First-principles data

Formula  Symmetry  Method  Result  expt.
orthorhombic perovskite thulium nickelate  -  DFT-r2SCAN  bulk modulus 210 GPa  -
Na₄RuO₄  I4/m  DFT-r2SCAN  volume 13 Å³/atom  -
NaYMgWO₆  P2₁  DFT-r2SCAN  volume 11 Å³/atom  -
MgHgSeS  R3m  r2SCAN+rVV10  net magnetic moment 0.0 μB/atom  -
Th4CSe3  Cmmm  DFT-r2SCAN  net magnetic moment 0.0 μB/atom  -
Fe₅Ir₇  Cmmm  DFT-r2SCAN  formation energy -0.1 eV/atom  -
manganese monogermanide(101̄1) surface  P6₃/mmc  DFT-r2SCAN  surface energy 1.3 J/m2  -
TaRu3  Pm-3m  PBEsol+DMFT at 600 K with a fixed double counting  magnetic ions' share of the states at the poorer edge of the gap by DMFT, taken as 0 if there is no gap or a wide band sets it 0.00 %  -
Cs₂CuMnCl₆  I4/mmm  r2SCANh  volume 26 Å³/atom  -
zinc-blende ZnPo  -  r2SCAN+rVV10  density 7.33 g/cm³; energy above competing phases -260 meV/atom; cohesive energy 2.34 eV/atom  density 7.2 g/cm³ (sphalerite)
EuSnI₄(101) surface  P2₁  DFT-r2SCAN  surface energy 0.1 J/m2  -
hexagonal perovskite cesium magnesium chloride(101̄0) surface  -  DFT-r2SCAN  ionization energy 6.5 eV  -